[r2SCAN molecular dynamics] SiC in P63mc, #186, Si primary knock-on atom (PKA), single 51.4 eV recoil event, 4H structure, one of the nonequivalent lattice sites, 4-fold coordinated by C, 192-atom simulation cell, T = 0 K, initial velocity along [0.83 -1 0.17 -0.06] at 51° to a nearest-neighbor direction, aimed 0.6 Å wide of the C atom 3.6 Å ahead: kinetic energy of the primary knock-on atom at 36.64 fs = 0.88 eV, kinetic energy of the primary knock-on atom at 55.07 fs = 0.67 eV, kinetic energy of the primary knock-on atom at 82.13 fs = 0.08 eV, kinetic energy of the primary knock-on atom at 123.72 fs = 1.63 eV, kinetic energy of the primary knock-on atom at 185.9 fs = 0.66 eV, kinetic energy of the primary knock-on atom at 276.83 fs = 0.28 eV
[r2SCAN molecular dynamics] SiO2, Si primary knock-on atom (PKA), α-quartz lattice, CN = 4 (O), N_atoms = 180, T = 0 K, angle of recoil to one of the atom's bond axes (toward that neighbor) ≈ 3°, to an outward bond vector = 3°, to the c axis = 109°, impact parameter b = 0.1 Å for O at 1.6 Å along the recoil direction, E_PKA = 29.7 eV, single run: kinetic energy of the primary knock-on atom at 36.74 fs = 0.32 eV, kinetic energy of the primary knock-on atom at 56.72 fs = 0.16 eV, kinetic energy of the primary knock-on atom at 81.52 fs = 1.03 eV, kinetic energy of the primary knock-on atom at 122.46 fs = 0.37 eV, kinetic energy of the primary knock-on atom at 185.75 fs = 0.12 eV, kinetic energy of the primary knock-on atom at 276.43 fs = 0.02 eV
[r2SCAN molecular dynamics] Si in Fd-3m, #227, Si primary knock-on atom (PKA), struck atom bonded to 4 Si, 15.7 eV transferred, single event, 144 atoms per cell, 0 K, initial momentum along [-1 -0.32 -0.49], 54° off the direction to a bonded atom, Si lying 4.5 Å downrange at a lateral offset of 0.6 Å: kinetic energy of the primary knock-on atom at 3.26 fs = 15.04 eV, kinetic energy of the primary knock-on atom at 5.49 fs = 14.08 eV, kinetic energy of the primary knock-on atom at 7.8 fs = 12.97 eV, kinetic energy of the primary knock-on atom at 11.46 fs = 11.49 eV, kinetic energy of the primary knock-on atom at 16.64 fs = 10.29 eV, kinetic energy of the primary knock-on atom at 25.01 fs = 7.98 eV
[r2SCAN molecular dynamics] GaAs in F-43m, #216, As primary knock-on atom (PKA), E_recoil = 14.3 eV, single run, T = 0 K, N = 144 atoms, CN = 4 (Ga), PKA direction [0.75 0.4 1], 54° off the PKA→Ga bond vector, impact parameter b = 1.3 Å to As 3.8 Å ahead: kinetic energy of the primary knock-on atom at 60.43 fs = 3.15 eV, kinetic energy of the primary knock-on atom at 93.27 fs = 1.56 eV, kinetic energy of the primary knock-on atom at 139.82 fs = 0.58 eV, kinetic energy of the primary knock-on atom at 199.82 fs = 0.44 eV, kinetic energy of the primary knock-on atom at 304.82 fs = 0.12 eV, kinetic energy of the primary knock-on atom at 454.82 fs = 0.02 eV
[r2SCAN molecular dynamics] Si2N2O, O primary knock-on atom (PKA), sinoite lattice with c < b < a, 2-fold Si-coordinated site, cell size 200 atoms, temperature 0 K, knock-on direction ca. 3° off [0-10], 100° off the vector to a bonded neighbour, one simulation with 13.1 eV transferred to the struck atom: kinetic energy of the primary knock-on atom at 28.56 fs = 1.22 eV, kinetic energy of the primary knock-on atom at 41.89 fs = 0.86 eV, kinetic energy of the primary knock-on atom at 61.75 fs = 0.35 eV, kinetic energy of the primary knock-on atom at 93.11 fs = 0.16 eV, kinetic energy of the primary knock-on atom at 141.5 fs = 0.28 eV, kinetic energy of the primary knock-on atom at 208.17 fs = 0.24 eV
[r2SCAN molecular dynamics] Ge in Fd-3m, #227, Ge primary knock-on atom (PKA), struck atom bonded to 4 Ge, 17.2 eV transferred, single event, 144 atoms per cell, 0 K, initial momentum along [-1 -0.52 -0.09], 43° off the direction to a bonded atom, Ge lying 3.8 Å downrange at a lateral offset of 1.2 Å: kinetic energy of the primary knock-on atom at 6.33 fs = 16.20 eV, kinetic energy of the primary knock-on atom at 8.05 fs = 15.62 eV, kinetic energy of the primary knock-on atom at 11.58 fs = 14.19 eV, kinetic energy of the primary knock-on atom at 19.24 fs = 11.37 eV, kinetic energy of the primary knock-on atom at 27.63 fs = 10.16 eV, kinetic energy of the primary knock-on atom at 41.17 fs = 7.90 eV
[r2SCAN molecular dynamics] MgO in Fm-3m, #225, Mg primary knock-on atom (PKA), struck atom bonded to 6 O, 97.2 eV transferred, single event, 184 atoms per cell, 0 K, initial momentum along [-0.1 0.11 -1], 8° off the direction to a bonded atom, O lying 2.1 Å downrange at a lateral offset of 0.3 Å: kinetic energy of the primary knock-on atom at 384.77 fs = 0.19 eV
[r2SCAN molecular dynamics] AlN in P63mc, #186, N primary knock-on atom (PKA), wurtzite, coordinated by 4 Al, 192-atom supercell at 0 K, recoil direction about 3° from [10-10] and 59° from the direction to a bonded neighbor, impact parameter 0.5 Å with the Al atom 3.6 Å ahead, single trajectory at a recoil energy of 15.7 eV: kinetic energy of the primary knock-on atom at 27.25 fs = 1.34 eV, kinetic energy of the primary knock-on atom at 39.06 fs = 0.32 eV, kinetic energy of the primary knock-on atom at 58.83 fs = 1.50 eV, kinetic energy of the primary knock-on atom at 88.91 fs = 0.27 eV, kinetic energy of the primary knock-on atom at 132.01 fs = 0.11 eV, kinetic energy of the primary knock-on atom at 196.1 fs = 0.02 eV
[r2SCAN molecular dynamics] ordered Si0.5Ge0.5 in F-43m, #216, Ge primary knock-on atom (PKA), struck atom bonded to 4 Si, 20.6 eV transferred, single event, 144 atoms per cell, 0 K, initial momentum along [1 0.08 0.09], 55° off the direction to a bonded atom, Si lying 4.4 Å downrange at a lateral offset of 1.4 Å: kinetic energy of the primary knock-on atom at 59.36 fs = 5.26 eV, kinetic energy of the primary knock-on atom at 88.63 fs = 0.10 eV, kinetic energy of the primary knock-on atom at 132.4 fs = 0.09 eV, kinetic energy of the primary knock-on atom at 196.99 fs = 0.29 eV, kinetic energy of the primary knock-on atom at 297.48 fs = 0.22 eV, kinetic energy of the primary knock-on atom at 446.68 fs = 0.13 eV
[r2SCAN molecular dynamics] Si3N4, N primary knock-on atom (PKA), β-Si3N4 type, PKA site: off 3-fold axes, CN = 3 (Si), cell: 182 atoms, 0 K, recoil angle to [0001] ≈ 3°, to a PKA→neighbor bond vector = 34°, impact parameter b = 0.1 Å for N at 2.9 Å along the recoil direction, E_PKA = 20.6 eV, one trajectory: kinetic energy of the primary knock-on atom at 2.73 fs = 16.73 eV, kinetic energy of the primary knock-on atom at 3.47 fs = 14.50 eV, kinetic energy of the primary knock-on atom at 5.14 fs = 10.09 eV, kinetic energy of the primary knock-on atom at 8.11 fs = 8.84 eV, kinetic energy of the primary knock-on atom at 12.48 fs = 5.22 eV, kinetic energy of the primary knock-on atom at 18.94 fs = 1.66 eV
[r2SCAN molecular dynamics] Al2O3, recoiling O atom, corundum structure, bonded to 4 Al, 190-atom cell at 0 K, kicked about 3° off the line of one of its bonds, towards that neighbour, 3° from pointing at a bonded neighbour, 120° from the c axis, on a line that passes 0.1 Å from the Al atom 1.9 Å ahead, one trajectory after a recoil of 42.8 eV: kinetic energy of the primary knock-on atom at 27.92 fs = 2.56 eV, kinetic energy of the primary knock-on atom at 42.41 fs = 0.72 eV, kinetic energy of the primary knock-on atom at 63.46 fs = 0.94 eV, kinetic energy of the primary knock-on atom at 92.73 fs = 0.22 eV, kinetic energy of the primary knock-on atom at 139.77 fs = 0.30 eV, kinetic energy of the primary knock-on atom at 209.9 fs = 0.17 eV
[r2SCAN molecular dynamics] HfO2, O primary knock-on atom (PKA), monoclinic baddeleyite structure, axes a < b < c, β = 99°, bonded to 3 Hf, 192-atom cell at 0 K, kicked along [0.79 -1 0.68], 33° from pointing at a bonded neighbour, on a line that passes 1.0 Å from the O atom 2.6 Å ahead, one trajectory after a recoil of 29.7 eV: kinetic energy of the primary knock-on atom at 28.05 fs = 5.53 eV, kinetic energy of the primary knock-on atom at 41.64 fs = 3.48 eV, kinetic energy of the primary knock-on atom at 62.87 fs = 0.16 eV, kinetic energy of the primary knock-on atom at 93.45 fs = 2.71 eV, kinetic energy of the primary knock-on atom at 139.97 fs = 0.64 eV, kinetic energy of the primary knock-on atom at 209.62 fs = 0.07 eV